We ran r2SCAN meta-GGA on Cu18MnIn9Ga7HfO36 (#156) and found that its VB1–VB2 splitting at the VBM is 0.00 eV, its closest approach in energy of the top valence band to the next lower band around the VBM is 0.00 eV and its energy separation between the VBM and the opposite-spin valence band edge is 0.27 eV.

When MgGaSiN3 (P21) is calculated with a calculation of effective masses (r²SCAN on HSE06's structure, without spin-orbit coupling), the VB1–VB2 splitting at the VBM is 0.11 eV.

We ran a calculation of effective masses (r²SCAN on HSE06's structure, without spin-orbit coupling) on BiAsO4 (bismuth arsenate) (#141) and found that its VB1–VB2 splitting at the VBM is 0.38 eV.

When BaLaScO4 (#62) is calculated with a calculation of effective masses (r²SCAN on HSE06's structure, without spin-orbit coupling), the VB1–VB2 splitting at the VBM is 0.07 eV.

When Pb2HfO4 (P42/mbc) is calculated with a calculation of effective masses (r²SCAN on HSE06's structure, without spin-orbit coupling), the VB1–VB2 splitting at the VBM is 0.10 eV.

We ran a calculation of effective masses (r²SCAN on HSE06's structure, without spin-orbit coupling) on Ca4Sb6O13 (#38) and found that its VB1–VB2 splitting at the VBM is 0.77 eV.

We ran r²SCAN+rVV10 on Al4Ge3Sb4SiO24 (#25) and found that its VB1–VB2 splitting at the VBM is 0.69 eV.

We ran r2SCAN meta-GGA on KPtAsS2 (#4) and found that its VB1–VB2 splitting at the VBM is 0.00 eV.

We ran a calculation of effective masses (r²SCAN on HSE06's structure, without spin-orbit coupling) on SrO2 (strontium peroxide) (#139) and found that its VB1–VB2 splitting at the VBM is 0.00 eV.

When α-Ga2O3 (R-3c) is calculated with a calculation of effective masses (r²SCAN on HSE06's structure, without spin-orbit coupling), the VB1–VB2 splitting at the VBM is 0.22 eV.

We ran r2SCAN meta-GGA on Ag16Hg7PdGe8S32 (#1) and found that its VB1–VB2 splitting at the VBM is 0.04 eV, its closest approach in energy of the top valence band to the next lower band around the VBM is 0.02 eV and its energy separation between the VBM and the opposite-spin valence band edge is 0.00 eV.

When SrO (P63/mmc) is calculated with a calculation of effective masses (r²SCAN on HSE06's structure, without spin-orbit coupling), the VB1–VB2 splitting at the VBM is 0.81 eV.